compound & case & method & remark & result \\
\hline
Mg at the coincidence interface of Rh(111) with Ta-terminated WC-type TaN(0001) & substituting on the most open Rh site, one solute atom per 1.00 nm², matched at 16:13 surface cells, rotated by 13.9°, TaN strained by 1.5% and 1.5% & DFT-r2SCAN & not checked against measurements; an idealized interface, with no sites tried inside the TaN & E_seg relative to a substitutional site in bulk Rh (negative if bound) 0.79 eV \\
Nb segregant at the Σ11 (113)[11̄0] STGB in fcc Rh & one solute atom per 0.84 nm² & DFT-r2SCAN & this method missed its lab check & energy change on moving the solute from a substitutional site in bulk Rh to the most stable segregation site -0.05 eV \\
W-segregated Rh(111)/wz-AlN(0001̄) coincidence interface, N-terminated & one solute atom per 0.75 nm², matched at 4:3 surface cells, rotated by 30°, AlN strained by -0.1% and -0.1% & RPBE & not checked against measurements; an idealized interface, with no sites tried inside the AlN & energy change on moving the solute from a substitutional site in bulk Rh to the most stable segregation site -0.26 eV \\
P at the coincidence interface of Rh(111) with bcc Ta(110) & substituting on the most open Rh site, one solute atom per 0.75 nm², matched at 6:5 surface cells, rotated by 19.5°, Ta strained by -0.4% and -2.4% & DFT-r2SCAN & not checked against measurements; an idealized interface, with no sites tried inside the Ta & E_seg relative to a substitutional site in bulk Rh (negative if bound) -0.53 eV \\
W at the coincidence-site interface formed by joining Rh(111) to Ti(0001) & substituting on the most compressed Rh site, one solute atom per 1.00 nm², matched at 16:13 surface cells, rotated by 13.9°, Ti strained by 1.6% and 1.6% & DFT-r2SCAN & not checked against measurements; an idealized interface, with no sites tried inside the Ti & E_seg relative to a substitutional site in bulk Rh (negative if bound) 0.38 eV \\
Mo at the coincidence interface of Rh(111) with Si-terminated 3C-SiC(111) & one solute atom per 0.75 nm², matched at 4:3 surface cells, rotated by 30°, SiC strained by 0.7% and 0.7% & RPBE & not checked against measurements; an idealized interface, with no sites tried inside the SiC & energy change on moving the solute from a substitutional site in bulk Rh to the most stable segregation site -0.08 eV \\